Calculated properties

We ran transition-state theory on r2SCAN+rVV10 on the reaction MoCl5 → MoCl4* + Cl* at a full inhibitor layer of 3-hexyne (bound by hexyne → C6H9* + ½ H2; 3.3 per nm²), less one molecule per cell, on bare Mo(110) surface (1.54 nm² cell, gas at 10 Pa) (remark: not checked against measurements; an unconfirmed saddle; other bonds change too; the product can fall back, so it assumes a further step that takes 1 s; with estimated vibrations) and found that its log10 of net reaction events per site per second at 250 °C, disregarding competing reactions is 3.6, its log10 of net reaction events per site per second at 400 °C, disregarding competing reactions is 2.9 and its log10 of net reaction events per site per second at 550 °C, disregarding competing reactions is 2.4.
We ran transition-state theory on rev-vdW-DF2//r2SCAN+rVV10 on the reaction MoCl5 → MoCl4* + Cl* at a full inhibitor layer of 3-hexyne (bound by hexyne → C6H9* + ½ H2; 2.7 per nm²) on bare Cu(111) surface (1.48 nm² cell, gas at 10 Pa) (remark: not checked against measurements; from a constrained structure, not a true saddle; the inhibitors move aside, over an unknown barrier; the product can fall back, so it assumes a further step that takes 1 s; with estimated vibrations) and found that its log10 of net reaction events per site per second at 250 °C, disregarding competing reactions is 1.9, its log10 of net reaction events per site per second at 400 °C, disregarding competing reactions is -1.2 and its log10 of net reaction events per site per second at 550 °C, disregarding competing reactions is -3.4.